1. La2Ce2C2Br5 (space group C2/m): r2SCAN+rVV10 energy above hull 2 meV/atom
2. Ba2As (space group Cmce): r2SCAN+rVV10 energy above hull 59 meV/atom, cohesive energy 3.59 eV/atom, states at Fermi level 0.20 per eV per atom, unenhanced Sommerfeld coefficient 1.44 mJ/(mol K²), density 3.76 g/cm³
3. Fe3RhAl4 (space group P4/mmm): DFT (r2SCAN) energy above hull 40 meV/atom, states at Fermi level 0.26 per eV per atom, unenhanced Sommerfeld coefficient 4.88 mJ/(mol K²)
4. BaRh$_2$In (space group P6$_3$/mmc, No. 194): DFT (r2SCAN) energy above hull 13 meV/atom
5. La$_4$GeP$_2$ (space group Cmcm, No. 63): r2SCAN+rVV10 energy above hull 36 meV/atom, states at Fermi level 0.54 per eV per atom, unenhanced Sommerfeld coefficient 8.89 mJ/(mol K²)
6. Tm$_6$CoBi$_2$ (space group P-62m, No. 189): r2SCAN+rVV10 energy above hull 8 meV/atom
7. C$_{12}$H$_6$KN$_4$O$_2$S (space group P2$_1$/m, No. 11): r2SCAN+rVV10 energy above hull 251 meV/atom, cohesive energy 5.37 eV/atom
8. Y$_3$AlO (space group Cmcm, No. 63): DFT (r2SCAN) energy above hull 30 meV/atom, states at Fermi level 0.45 per eV per atom, unenhanced Sommerfeld coefficient 5.35 mJ/(mol K²)